DFT results

Crystal	Symmetry	Theory	DOS near E_F (about ±0.4 eV) [states/eV per atom]
MgHf5Ni6	Immm	DFT (r2SCAN)	0.667